Calculated properties

When ZrAg₄As₃ [P2₁/m] is calculated with r2SCAN+rVV10, the energy of formation is -0.31 eV per atom. When Mn₇Ir₄Ga [I4̄m2] is calculated with r2SCAN, the energy of formation is -0.45 eV per atom. When CaZn₃Fe₈O₁₆ [C2] is calculated with r2SCAN+U, the energy of formation is -1.80 eV per atom. We ran r2SCAN+rVV10 on Hf3MoAs6 [Pmc21] and found that its energy of formation is -0.78 eV per atom. We ran r2SCAN on Ti13Mn5Cu6O4 [C2/m] and found that its energy of formation is -0.93 eV per atom. When CoSiTe4 [P1] is calculated with r2SCAN+rVV10, the energy of formation is -0.12 eV per atom. When La₂Fe₃Sn₅ [P2] is calculated with r2SCAN, the energy of formation is -0.38 eV per atom. When CuFe₂O₄ [Imma] is calculated with r2SCAN+U, the energy of formation is -1.41 eV per atom. Measurements on CuFe2O4 (phase not stated) find a formation enthalpy of -231.35 kcal/mol (298 K).